the gas-phase reaction Ru(CO)4(OH2) → Ru(CO)4 + H2O by r2SCAN-D4//PBE0-D3(BJ) (remark: this method missed its lab check) -> bond dissociation energy at 298 K (as an enthalpy) 36.3 kJ/mol